Simulation summary

With r2SCAN on r2SCAN+rVV10 geometries, we obtain for one Kr atom in organosilicate glass (SiCOH) with CH2 as a quarter of its bridges (modelled as Si32C16O48H32) (at one cell's bottleneck, in a ring of 8 Si, 3 C and 5 O atoms, centred 1.83 Å from the nearest atom of the undisturbed glass, closest contact Kr to H 2.37 Å) (remark: not checked against measurements; the glass is a bond-switching model) an activation energy of permeability (peak of the lowest-barrier path across the glass, gas-phase reference) of 1.15 eV and a diffusion barrier (highest point on the lowest-barrier path through the glass, relative to the lowest-energy site) of 1.22 eV. With r2SCAN+rVV10, we obtain for one CO molecule in amorphous hydrogenated silicon nitride (SiN:H) with 20 atomic percent hydrogen (simulation cell Si44N62H26) (in a ring of 9 Si and 9 N atoms at the bottleneck of a single cell, with a closest contact of 2.07 Å (O–H), centered 1.26 Å from the nearest atom in the unperturbed amorphous structure) (remark: not checked against measurements; the glass is a bond-switching model; for the intact gas, which may also react with the glass) an activation energy of permeability (peak of the lowest-barrier path across the glass, gas-phase reference) of 1.83 eV, a diffusion barrier (highest point on the lowest-barrier path through the glass, relative to the lowest-energy site) of 1.88 eV and a ZPE correction to the permeation barrier of 0.06 eV. Calculations on one He atom in Nb2O5 in the amorphous state (at the bottleneck of one simulation cell, within a ring of 6 Nb and 6 O, centered 1.99 Å from the nearest atom of the unperturbed glass, shortest contact He···O 2.20 Å) with r2SCAN on r2SCAN+rVV10 geometries (remark: not checked against measurements; a learned potential made the glass) yield an activation energy of permeability (peak of the lowest-barrier path across the glass, gas-phase reference) of 0.63 eV and a diffusion barrier (highest point on the lowest-barrier path through the glass, relative to the lowest-energy site) of 0.58 eV. Calculations on one Kr atom in amorphous SiO2 (at one cell's bottleneck, in a ring of 7 Si and 7 O atoms, centred 2.11 Å from the nearest atom of the undisturbed glass, closest contact Kr to O 2.77 Å) with PBE0-D3(BJ) on r2SCAN+rVV10 geometries (remark: not checked against measurements; a learned potential made the glass) yield an activation energy of permeability (peak of the lowest-barrier path across the glass, gas-phase reference) of 1.52 eV and a diffusion barrier (highest point on the lowest-barrier path through the glass, relative to the lowest-energy site) of 1.74 eV.